amino-functionalized (001) facet of monoclinic-phase HfO2, carrying 3.8 NH2 bridges and 3.8 OH bridges per nm², surface Hf atom (bonded to 6 O, and to O of the adsorbate; 1.6 Å below the adsorbate-free surface's top heavy atom) beside intact adsorbed acetic acid, surface coverage 0.95 nm⁻²
functional: HSE06 ΔSCF on r2SCAN+rVV10 geometries
remark: its lab check passed, but had no case like this; the surface is metastable, as it has a lower form; its calibration, in a metal, may not carry over; at best metastable, as a reacted form is lower; a bond of the surface opens; less sure for a transition metal in a compound
binding energy E_b of the hafnium 4f7/2 level with respect to the vacuum level of the surface without adsorbates (calibrated to one measured line): 20.95 eV